Compound  Symmetry  System  Theory  Distance between the In-P neighbours that the load stretches most (at 0% compressive strain) [Å]  Distance between the In-P neighbours that the load stretches most (at 0.8% compressive strain) [Å]  Distance between the In-P neighbours that the load stretches most (at 2% compressive strain) [Å]  Distance between the In-P neighbours that the load stretches most (at 4% compressive strain) [Å]  Distance between the In-P neighbours that the load stretches most (at 6% compressive strain) [Å]  Distance between the In-P neighbours that the load stretches most (at 8% compressive strain) [Å]
cubic indium monophosphide  F-43m  in compression along [100], other stresses relaxed  DFT-r2SCAN  2.558  2.555  2.553  2.549  2.547  2.545